Calculated properties

We ran GGA-PBEsol on substitutional Si at the Al site of the Σ5 (310)[001] symmetric tilt grain boundary in CsCl-type RhAl (0.84 nm² per solute atom) (remark: not checked against measurements) and found that its solute binding energy at the most stable site relative to a substitutional site in bulk RhAl, negative if bound is -0.49 eV.